Calculated properties

amorphous gallium-zinc oxide (1:1 Ga:Zn), O atom (bonded to 2 Ga and 2 Zn; 3.33 Å from the defect) at an O vacancy holding two H (charge +2; as one H on metal and a hydroxyl; the missing O was bonded to 2 Ga and 1 Zn; nearest metals Ga at 1.9 Å, Ga at 1.9 Å, Ga at 3.5 Å, Zn at 3.8 Å and Ga at 3.8 Å) by r2SCAN (remark: not checked against measurements; a learned potential made the glass; includes a lasting rearrangement of the glass; without the cell's charged background, about 0.2 eV higher per unit of positive charge; with the core hole its sign may differ) => O 1s binding energy shift in the initial-state approximation, relative to the O mean in the pristine film 0.55 eV, ΔE$_B$(O 1s, initial state) with respect to the same site in the defect-free cell -0.08 eV
gaseous InMe3(SMe2), name: (dimethyl sulfide)trimethylindium by binary-encounter-Bethe (BEB) theory on G0W0 levels//ωB97X-D3(BJ) (remark: not checked against measurements) => electron energy at the peak of the ionisation cross section 70 eV